{"formula": "indium aluminum arsenide InAl3As4", "sg": "P-43m, #215", "xc": "GFN1-xTB (tight binding)", "maximum phonon frequency at Γ (simulation cell) [cm-1]": 355.4}